α-cristobalite SiO2(101) surface with 4.9 single silanol groups/nm², reaction In-O-H* + SiH3(NiPr2) → In-O-SiH3* + HNiPr2 (next cycle's ligand exchange; following O-H* + InMe3 → O-InMe2* + CH4 and then O-InMe2* + H2O → O-InMe(OH)* + CH4 and then O-InMe(OH)* + H2O → O-In(OH)2* + CH4; the grafted In is bonded to one O and one OH of the surface), 1.63 nm² cell by r²SCAN+rVV10 (remark: the starting surface has a lower form) -> energy of the slab's highest occupied state with respect to vacuum prior to reaction -7.62 eV, lowest unoccupied energy level of the starting slab with respect to vacuum -2.60 eV, out-of-plane dipole moment change per cell from the starting surface to the transition state (outward positive) 0.18 e Å
(NH2 + H)/Si(100)-(2×1) (one pair on each dimer, every NH2 on the same side of the row), etch step (*Si)2(*SiH)Si(NH2) + H2O(g) → (*Si)2Si(NH2)(OH) + *SiH2 (H2O breaking the Si-Si dimer bond), 1.18 nm² cell by r²SCAN+rVV10 (remark: its k-points omit Γ, so the gap may be too wide) -> energy of the highest occupied state of the initial slab, referenced to vacuum -4.54 eV, pre-reaction lowest unoccupied energy level of the slab with respect to vacuum -3.02 eV, highest occupied energy level of the slab relative to vacuum after the reaction step and removal of any gaseous product -4.45 eV, lowest unoccupied energy level of the slab relative to vacuum after the reaction step and removal of any gaseous product -2.88 eV
α-Al2O3(0001) hydroxylated to 15.3 bridging OH/nm², reaction O-H* + ZrI4 → O-ZrI3* + HI (first ligand exchange), 1.37 nm² cell by r²SCAN+rVV10 -> energy of the slab's highest occupied state with respect to vacuum prior to reaction -5.57 eV, lowest unoccupied energy level of the starting slab with respect to vacuum -0.60 eV, out-of-plane dipole moment change per cell from the starting surface to the transition state (outward positive) -1.42 e Å
β-Si3N4(0001) with respective NH2 and NH surface densities of 6.0 and 6.0 nm⁻², reaction N-H* + N-ZnEt* → (N)2Zn* + C2H6 (later ligand exchange; following N-H* + ZnEt2 → N-ZnEt* + C2H6; the grafted Zn is bonded to one N and one NH2 of the surface), 1.50 nm² cell by r²SCAN+rVV10 (remark: may be largely strain) -> highest occupied level of the slab relative to the vacuum level after the reaction and removal of any gaseous product -4.13 eV, slab LUMO energy relative to vacuum after the reaction step (any gaseous product removed) -1.11 eV, shift in the cell's dipole toward the vacuum after the step and purge of any gaseous product, referenced to the pre-step surface 0.27 e Å
H-covered Si0.5Ge0.5(100) surface (2×1, 1 H on each dimer atom), etch step (*Ge)(*GeH)(*Si)SiH + F2(g) → (*Ge)(*GeH)SiHF + *SiF (F2 breaking the Si-Si back bond), at the Si that starts bonded to H at 1.49, Si at 2.36, Ge at 2.40 and Ge at 2.45 Å, whose 2.36 Å bond breaks, 1.22 nm² cell by r²SCAN+rVV10 (remark: its k-points omit Γ, so the gap may be too wide; one random arrangement of the alloy) -> energy of the highest occupied state of the initial slab, referenced to vacuum -5.06 eV, pre-reaction lowest unoccupied energy level of the slab with respect to vacuum -3.38 eV, highest occupied energy level of the slab relative to vacuum after the reaction step and removal of any gaseous product -5.32 eV, lowest unoccupied energy level of the slab relative to vacuum after the reaction step and removal of any gaseous product -3.57 eV
Ge(111), with one F on each top Ge atom, etch step (*Ge)GeF3 + H2O(g) → *GeH + GeF3(OH)(g) (H2O breaking the last Ge-Ge back bond; once the site has reacted with 2 F2), 1.25 nm² cell by r²SCAN+rVV10 (remark: an adsorbed atom starts beneath the surface; its k-points omit Γ, so the gap may be too wide) -> energy of the highest occupied state of the initial slab, referenced to vacuum -7.66 eV, pre-reaction lowest unoccupied energy level of the slab with respect to vacuum -6.17 eV